[vdW-DF-C09] HfSnO₄(010) surface (space group Pnc2, #30), 7.3 Å thick: IP = 7.61 eV
[HSE06] InN(110) surface (space group F4̄3m, #216), 7.1 Å thick: IP = 5.91 eV
[HSE06] CsCl-type CsI (space group Pm-3m), (110) surface, 12.7 Å film: IP = 5.62 eV; vs lab value: CsI (Pm-3m): ionisation energy = 6.4 eV (photoemission threshold)
[LDA] BiSbSeTe2 (space group R3m), sheet, 1 layer (remark: doubtful): IP = 5.39 eV
[PBEsol] 2H-CuGaO₂(101̄0) surface (space group P6₃/mmc, #194), 7.6 Å thick: IP = 4.93 eV
[HSE06+D3(BJ)] rhombohedral Al4C3 (space group R-3m), (11-20) surface, 5.0 Å film: IP = 5.06 eV
[PBE] RbKCl2 (space group R-3m), (11-20) surface, 11.3 Å film: IP = 5.53 eV
[PBEsol] HfZrO₄(001) surface (space group P2₁, #4), 10.4 Å thick: IP = 4.56 eV
[r²SCAN+rVV10] In₃PAsSb(100) surface (space group Imm2, #44), 8.7 Å thick: IP = 4.91 eV
[HSE06@PBE] InAlO₃(101̄0) surface (space group P6₃/mmc, #194), 11.3 Å thick: IP = 6.84 eV
[PBE0@PBE] HfSSe (space group P3̄m1, #164), 2D sheet, layer count 2 (remark: doubtful): IP = 6.48 eV
[PBE+D3] InAlN₂(010) surface (space group Pna2₁, #33), 13.3 Å thick: IP = 5.58 eV
[HSE06@PBE] wurtzite GaN(101̄0) surface, 5.5 Å thick: IP = 6.62 eV; vs lab value: GaN (P63mc): ionisation energy = 7.5 eV (p-type; sum of electron affinity and band gap)
[LAK] Ga2Al2P3Cl3, (100) film, about 10 Å thick (on the ordered crystal's own axes): IP = 5.79 eV
[r2SCAN] NaAlSi (space group P4/nmm), (100) surface, 4.1 Å film: IP = 3.26 eV
[r2SCAN] demicheleite-(I) (BiSI), (010) surface, 8.3 Å thick: IP = 6.29 eV; vs lab value: BiSI (Pnma): ionisation energy = 6.1 eV (approximate, BiOI contamination on sample surface)
[LDA] GeSiN₂O(100) surface (space group P2₁, #4), 19.2 Å thick: IP = 7.18 eV
[r²SCAN+D3(BJ)] MoSSe (space group Cm), sheet, 2 layers (remark: doubtful): IP = 5.46 eV
[PBEsol+D3] Li₂O(311) surface (space group Fm3̄m, #225), 12.6 Å thick: IP = 4.23 eV
[PBE] Zr4N4Cl3Br, sheet (remark: doubtful): IP = 6.55 eV
[HSE06@PBE] perovskite MgGeO₃(100) surface (space group Pnma, #62), 10.3 Å thick: IP = 7.73 eV
[PBEsol] β-KBiS₂(112̄0) surface, 8.2 Å thick: IP = 4.48 eV
[LDA] CuI (space group P3m1, #156), 2D sheet, layer count 2: IP = 4.97 eV; vs lab value: CuI (F-43m): ionisation energy = 5.2 eV
[RPBE] ZnCl₂(100) surface (space group Pna2₁, #33), 12.8 Å thick: IP = 6.83 eV